First-principles data

| Crystal | Symmetry | Case | Theory | Remark | Isotropic part of the ²⁹Si hyperfine tensor [MHz] | Axial spin-dipolar term b of the ²⁹Si A-tensor (A∥ = a$_{iso}$ + 2b) [MHz] |
|---|---|---|---|---|---|---|
| 4H-SiC | P6$_{3}$mc, hexagonal | complex formed by hydrogen in an interstitial position and a vacant silicon site, 4H polytype, charge -2, spin 1/2, on the quasi-cubic site of Si, about C1 symmetry, nucleus: Si with 4 C at 1.83 to 1.90 Å, 1.83 Å from the atom with the most spin, the lower in isotropic coupling's size of 2 such | PBEsol on HSE06 geometries | the isotropic part lacks core polarization | 21.3 | 0.47 |
| Si-I | - | rhenium in an interstitial position, charge 0, spin 1/2, about D2 symmetry, nucleus: Si with 4 Si at 2.35 to 2.36 Å, 4.5 Å from the atom with the most spin, mean of 4 alike, the lower in isotropic coupling's size of 2 such | r2SCAN on HSE06 geometries | sensitive to the k-mesh; the isotropic part lacks core polarization | -9.30 | -0.49 |
| sinoite (Si$_{2}$N$_{2}$O) | - | copper at the silicon position, charge -2, spin 1/2, about C1 symmetry, nucleus: Si with 1 O at 1.57 Å and 3 N at 1.74 to 1.75 Å, 3.02 Å from the atom with the most spin | PBEsol on HSE06 geometries | the isotropic part lacks core polarization | -9.04 | -1.55 |
| beta-Si$_{3}$N$_{4}$ | P6$_{3}$/m, hexagonal | aluminum at the silicon position, charge 0, spin 1/2, about Cs symmetry, nucleus: Si with 4 N at 1.73 to 1.74 Å, 3.36 Å from the atom with the most spin, mean of 4 alike | r2SCAN on HSE06 geometries | the isotropic part lacks core polarization | 5.44 | -0.46 |
| quartz (SiO$_{2}$) | P3$_{2}$21, trigonal | complex formed by magnesium at the silicon position and boron at the silicon position, charge -2, spin 1/2, about C1 symmetry, nucleus: Si with 4 O at 1.59 to 1.64 Å, 3.73 Å from the atom with the most spin | PBEsol on HSE06 geometries | the isotropic part lacks core polarization | 0.49 | -0.28 |